Simulation summary

Compound  Space group  Case  Method  Remark  Computed band gap [eV]
La2Rh4ZnIn5  Cmmm, No. 65  -  DFT-HSE06  -  0.00
M'-GdTaO4  -  -  OFR2  -  3.73
CoPtF6  R-3  -1.6% biaxial strain in the (10-10) plane  DFT-PBEsol  doubtful: two programs disagree under PBEsol  0.35
PdAg3  I4/mmm, No. 139  -  DFT-PBEsol  -  0.00